Simulation summary

| compound | system | method | remark | result |
|---|---|---|---|---|
| a-InGaZnO₄ obtained at a quenching rate of 270 K ps⁻¹ | O atom (neighbours Ga at 1.84 Å (which has 4 O), Ga at 1.92 Å (4 O), In at 2.24 Å (5 O), In at 2.46 Å (6 O); 3.13 Å from the defect) at an O vacancy (charge +2; the missing O was bonded to 1 In, 1 Ga and 1 Zn; nearest metals Zn at 1.7 Å, In at 2.1 Å, Ga at 2.9 Å, Zn at 3.2 Å and Zn at 3.5 Å) | HSE06 ΔSCF on r2SCAN geometries | not checked against measurements; a learned potential made the glass; includes a lasting rearrangement of the glass; without the cell's charged background, about 0.2 eV higher per unit of positive charge | core-level O 1s binding-energy shift (relative to its element's mean in the defect-free film) 1.08 eV |
| low quartz (silica) | nearest-neighbor N_O–As_Si pair, charge 0, atom: O with 1 Si at 1.64 Å and 1 As at 1.72 Å, 1.7 Å from the defect | HSE06 ΔSCF on r2SCAN geometries | such values missed their lab check | core-level O 1s binding-energy shift (relative to the perfect crystal) 0.25 eV |